Computed values

LAK on r²SCAN geometries predicts that an In atom (neighbours O at 2.09, 2.10, 2.11, 2.11 and 2.18 Å; nearest metal In at 3.05 Å; 2.42 Å from the defect) at an O vacancy (charge +2; the missing O was bonded to 2 In, 1 Ga and 1 Zn; nearest metals Ga at 2.2 Å, Zn at 2.4 Å, In at 2.4 Å, In at 3.0 Å and Zn at 3.4 Å) in amorphous InGaZnO$_{4}$ (remark: such values missed their lab check, which had only other elements; a learned potential made the glass) has a ¹¹⁵In nuclear quadrupole coupling constant (C_Q) of 139 MHz and an EFG asymmetry parameter η of 0.60.